When HfCp2Cl2 adsorbed on bare TiN(100) (undissociated, 0.86 molecules/nm²) is calculated with r2SCAN+rVV10 (remark: the program warned about an electronic state), the minimum Cl-Ti distance between adsorbate Cl and surface Ti is 2.67 Å, the maximum change in Hf–Cl bond length upon adsorption is 0.081 Å, the maximum change in Hf–C bond length upon adsorption is -0.052 Å and the largest-magnitude change in C-C bond length on adsorption (signed) is 0.013 Å.
When SnCl4 adsorbate on a clean TiO2(101) substrate (anatase phase) (undissociated, 0.86 molecules/nm²) is calculated with r2SCAN+rVV10, the minimum Cl-Ti distance between adsorbate Cl and surface Ti is 2.68 Å, the minimum Sn-O distance between adsorbate Sn and surface O is 2.02 Å and the maximum change in Sn–Cl bond length upon adsorption is 0.178 Å.